Simulation summary

LAK + Landauer transport run on C at the asymmetric 52.2° grain boundary (3 -4 0)/(2 -11 10) (Σ75) in CsCl-type RuAl, lowest arrangement found, 1.5 solute atoms per nm² (remark: the same calculation in r2SCAN missed its lab check on pure metals' clean boundaries) finished: RA_doped − RA_clean = 0.189 fΩ m², specific resistance (resistance × area) = 1.60 fΩ m², mean electron reflectivity seen from the (3 -4 0) grain = 68.4 %, mean electron reflectivity seen from the (2 -11 10) grain = 68.6 %, Landauer conductance per unit area = 0.4275 ×10¹⁵ S/m²
r²SCAN+rVV10 run on NH2/NH-terminated a-Si3N4 with 0.9 HF/nm² adsorbed (rearranged structure), surface area of 1.16 nm² per cell (remark: a rebuilt layer, which a real surface needn't reach; one patch of a glass that a learned potential made) finished: highest occupied energy level in the top half of the slab with respect to vacuum = -4.89 eV, LUMO level of the upper half of the slab relative to vacuum = -0.77 eV
ωB97X-D3(BJ) run on gaseous GeMe2F2⁻, doublet, anion of: difluorodimethylgermane (remark: the ion is at best metastable) finished: zero point energy (ZPE) = 2.055 eV
r²SCAN ΔSCF on r²SCAN+rVV10 geometries run on hydroxylated monoclinic HfO2(-111), with 2.3 terminal OH and 2.3 bridging OH per nm², C atom (bonded to 3 H and N; one of 6 alike) of intact adsorbed HfCp(NMe2)3, coverage 0.76 per nm² (remark: not checked against measurements) finished: XPS C 1s chemical shift referenced to C bonded to 3 H and one N in gaseous tris(dimethylamido)cyclopentadienylhafnium = -0.09 eV, C 1s core-level shift in the initial-state approximation, referenced to C bonded to 3 H and N in gaseous tris(dimethylamido)cyclopentadienylhafnium = 1.24 eV, ΔBE_final(C 1s) (screening term, vs C bonded to 3 H and N in gas-phase HfCp(NMe2)3) = -1.33 eV
r²SCAN+rVV10 run on silanol-terminated SiO2(101) in the α-cristobalite structure, αOH = 4.9 OH/nm² (single silanols only), reaction O-Sn(NMe2)3* → O-Sn(NMe2)(NMeCH2)* + HNMe2 (hydrogen transfer between ligands; following O-H* + Sn(NMe2)4 → O-Sn(NMe2)3* + HNMe2; the grafted Sn is bonded to one O of the surface), A = 1.63 nm² per surface cell (remark: not checked against measurements; other bonds change too) finished: reaction energy with products at infinite separation = -0.04 eV, surface reaction energy excluding product desorption = -0.36 eV, desorption energy E_des (gaseous product) = 0.32 eV
ωB97M-V//ωB97X-D3(BJ) run on In(NH2)2 + Cl⁺ dissociation channel of isolated InCl(NH2)2⁺ (remark: not checked against measurements) finished: dissociation energy (T = 0 K) = 8.16 eV
HISS run on O vacancy in low-density a-InGaZnO4 (density 4.75 g/cm³), 168-atom supercell, sample 6, EF at the CBM, referenced to ½O2 (remark: a learned potential made the glass; not checked against measurements) finished: ΔEf(min) + ΔEm(long-range) for charge state +2 = 5.45 eV
DFT (PBEsol) run on La-substituted anatase TiO2 with 2 La on the Ti sublattice and 1 vacancy on the O sublattice per 12 f.u., lowest in energy of the arrangements tried, cell shape and volume relaxed, space group P1, parent anatase cell axes with a ≤ b (remark: not checked against measurements; the anatase cell is partly reconstructed; includes local shifts around the defects) finished: average a-axis polar displacement of titanium atoms = 0.033 Å, average polar shift of Ti in the b direction = 0.037 Å, mean Ti polar displacement along the c axis = 0.015 Å, ionic contribution to the polarization based on formal charges = 14.0 μC cm⁻²
DFT-LDA run on wurtzite-type AlN with zinc substituted on 4.17% and tin on 4.17% of the cation sites, σ = 0, single SQS configuration, Al44Zn2Sn2N48 (remark: the same calculation in HSE06 missed its lab check) finished: calculated E_gap (counting any defect levels) = 3.24 eV
PBE0-D3(BJ)//ωB97X-D3(BJ) run on Cl atom loss from gaseous IrF3Cl to form IrF3 (remark: not checked against measurements) finished: energy required to break the bond at T = 0 K = 3.01 eV
HSE06 (partly with r²SCAN force constants) + T-matrix and Boltzmann transport run on diamond cubic elemental silicon [#227], Se_Si, +2 charge state, excluding phonon scattering by free carriers (remark: the same calculation in r2SCAN missed its lab check on dopants that give free carriers; from a small supercell, whose images affect the defect strongly) finished: critical defect density nc for a 10% loss of lattice thermal conductivity (LTC) at room temperature = 6.7e+18 cm⁻³, critical defect density nc for a 50% loss of lattice thermal conductivity (LTC) at room temperature = 1.3e+20 cm⁻³
DD-r²SCAN run on wurtzite gallium(III) nitride [#186], Va_N–H_i pair, net spin moment: 1 μB for charge +1, 0 μB for charge 0 (remark: one charge is never the lowest (negative U); such values missed their lab check) finished: PL FWHM (0 K, hole capture, initial charge 0) = 0.45 eV